- Ba₈Cs₂Te₉ [R3̄m]: r2SCAN+rVV10 formation energy -1.94 eV/atom
- Na3Fe4O8 [P-4]: r2SCAN+U formation energy -1.63 eV/atom
- Co₃Mn₃SiP₂ [P6̄]: DFT-PBE formation energy -0.54 eV/atom
- LaLuSeS2 [Pnma]: DFT-PBE formation energy -2.08 eV/atom
- La₆O₅I₆ [Pmm2]: r2SCAN+rVV10 formation energy -2.88 eV/atom
- FeMnNaF₇ [C2/c]: r2SCAN+U formation energy -2.77 eV/atom
- WCuSr₂O₆ [I4/m]: r2SCAN+rVV10 formation energy -2.56 eV/atom
- zinc-blende CoO [F4̄3m]: hybrid DFT (HSE06) formation energy -1.49 eV/atom; vs experiment: CoO (cubic, Fm-3m): formation enthalpy -239.3 kJ/mol (298 K)
- CdNa₂GeO₄ [I4̄]: DFT (r2SCAN) formation energy -1.76 eV/atom
- Te [F222]: DFT-PBE formation energy 0.06 eV/atom; vs experiment: Te (amorphous): formation enthalpy 0.117 eV/atom (298 K, amorphous precipitate)
- AuLaCa₂ [Pmn2₁]: DFT (r2SCAN) formation energy -0.45 eV/atom
- PaCaNa₂F₉ [P4/mmm]: DFT (r2SCAN) formation energy -3.72 eV/atom
- V₂O₃F₃ [Pm]: r2SCAN+U+rVV10 formation energy -2.54 eV/atom
- AlLaCO [P4/nmm]: DFT (r2SCAN) formation energy -1.62 eV/atom
- PbTl₄Se₄ [P2₁/c]: r2SCAN+rVV10 formation energy -0.39 eV/atom
- Cs2TlInF6 [Fm-3m]: PBE0 formation energy -2.64 eV/atom